compound	system	theory	remark	result
fluorinated monoclinic HfO2(-111), with 18.3 F per nm²	one impact of a neutral 5 eV Cl atom, incident along the normal, on a line that passes 1.14 Å from F 1.0 Å above the top and 1.30 Å from Hf 0.5 Å below the top, slab at 0 K	r2SCAN molecular dynamics	not checked against measurements; one trajectory, not a mean	number of the slab's bonds left broken (between the atoms that remain, after relaxing) 1; number of new bonds in the slab (between the atoms that remain, after relaxing) 0.00
one hydrogen atom introduced into the amorphous Ti35Si22N43 structure	mean over cells, no tunneling	r2SCAN + harmonic transition-state theory	not checked against measurements; for H in metallic glasses such barriers are mostly above the measured ones; a learned potential made the glass; may be off by several orders of magnitude	log10 of the diffusion coefficient in m²/s at 25 °C -29.9; log10 of the diffusion coefficient in m²/s at 100 °C -25.1; log10 of the diffusion coefficient in m²/s at 400 °C -16.6
gas-phase reaction Ru(tmm)(CO)2 + Si(NH2)(OSiH3)3 → RuH(NHSi(OSiH3)3)(tmm)(CO)2	second reactant: a molecular model of an amino group on oxide; surface modeled: silicon oxynitride; tmm: trimethylenemethane	transition-state theory with Eckart tunneling on PW6B95-D3(BJ)//ωB97X-D3(BJ)	not checked against measurements; in ωB97M-V at 300 °C it's limited by the product's own Gibbs energy, so only an upper bound; the pair has a much lower bound form, so the molecule may stay on the site instead; a species has a lower, rearranged form; needs a change of spin, so may be far slower; a species is a high-lying triplet, not what would really form	log10(k_∞/cm³ molecule⁻¹ s⁻¹) at 100 °C on the singlet surface -37.3; log10(k_∞/cm³ molecule⁻¹ s⁻¹) at 200 °C on the singlet surface -32.8; log10(k_∞/cm³ molecule⁻¹ s⁻¹) at 300 °C on the singlet surface -29.7; log10(k_∞/cm³ molecule⁻¹ s⁻¹) at 400 °C on the singlet surface -27.6
the transition state in the aqueous cleavage of the Sc-O bond of Sc(OH)2(H2O)-OSc(OH)2(H2O) (a cluster model of Sc2O3) by water	3 further explicit waters, in pure water, hydrolysis; at this point: Sc-O breaks	ωB97M-V/SMD//B3LYP-D4	-	WBI(Sc–O_leaving) 0.08; net atomic charge of the scandium centre from intrinsic atomic orbitals 1.40 e; IAO atomic charge on the departing O atom -0.88 e